gas-phase reaction of PtCl2(CO)2 with H2O giving the oxidative-addition product PtH(OH)Cl2(CO)2 | r²SCAN-D4//ωB97X-D3(BJ) (remark: the same calculation in ωB97M-V missed its lab check on activation energies) | enthalpy of activation at 298 K (singlet pathway, from separated reactants) 240.7 kJ mol⁻¹
α-quartz SiO2, Na_i defect | r²SCAN with HSE06 band edges + a polaron self-interaction correction (remark: a lower state may be missing; the host's gap may be too narrow) | E(1+/0) - E_VBM 6.57 eV | E_CBM - E(1+/0) 1.22 eV
rutile TiO2 codoped with 1 Ba_Ti and 2 Ta_Ti per 8 f.u., T = 0 K, single domain, strain fixed at the zero-stress geometry, most favorable configuration found, SG Cm, ideal rutile cell axes, a ≤ b | DFT-PBEsol (remark: the same calculation in r2SCAN+rVV10 missed its lab check; the rutile cell is probably only metastable; the rutile cell is partly reconstructed; undoped rutile TiO2 comes out much too soft) | ⟨ε_s⟩ 26.0 | zero-frequency relative permittivity along a 25.1 | static dielectric tensor component ε_bb 25.1 | static permittivity ε_c 27.9
bare Cu(111), reaction [C11H19O2]* + Ru(tmm)(CO)3 → [C11H19O2]Ru(tmm)(CO)2* + CO (Ru(tmm)(CO)3 = tricarbonyl(trimethylenemethane)ruthenium) at a full inhibitor layer of 2,2,6,6-tetramethyl-3,5-heptanedione (enol) (bound by Hthd → C11H19O2* + ½ H2; 1.3 per nm²), 1.48 nm² cell | r²SCAN+rVV10 (remark: not checked against measurements; from a constrained structure, not a true saddle) | apparent barrier (transition state vs. separated reactants) 1.36 eV | activation energy from the adsorbed state 2.05 eV
Al/Rh-terminated (110) face of RhAl with one silver atom substituted at a top-layer aluminum site | BEEF-vdW on rescaled rev-vdW-DF2 geometries (remark: the same calculation in rev-vdW-DF2 missed its lab check on pure metals) | substitution energy of Ag for Al relative to bulk Ag and bulk Al 1.71 eV | impurity segregation energy, E(this site) − E(same site type 4.3 Å deep) -1.05 eV
Re2Al in No. 139, vacancy-mediated Re self-diffusion jump, jump distance 2.98 Å, fractional displacement (-1, 0, 0) | r²SCAN + a wind-force scattering model (remark: this method missed its lab check; its sign is often wrong in transition metals) | electromigration wind-force coefficient K, Z*_wind × ρ, with j parallel to the jump vector (negative = force in the direction of electron flow) -147 uOhm cm
pseudomorphic rhodium on zinc (0001) | RPBE (remark: the same calculation in r2SCAN+rVV10 missed its lab check on wetting) | energy per atom to add ML 1, referenced to strain-free bulk metal (negative if wetting) 0.37 eV | incremental formation energy per atom of layer 2 vs. unstrained bulk metal 0.19 eV | incremental formation energy per atom of layer 3 vs. unstrained bulk metal -0.04 eV | difference in surface energy between the 1 ML-covered and clean substrate, film atoms referenced to the bulk metal 0.96 J/m² | binding energy per atom of the first monolayer relative to free atoms (positive = bound) 4.62 eV | burial energy per atom of the first monolayer, below the substrate's top layer -0.66 eV
dissociative electron attachment to gas-phase RuF2(CO) yielding RuF(CO)⁻ + F | CCSD(T)//ωB97X-D3(BJ) (remark: not checked against measurements) | 0 K thermochemical threshold energy 1.86 eV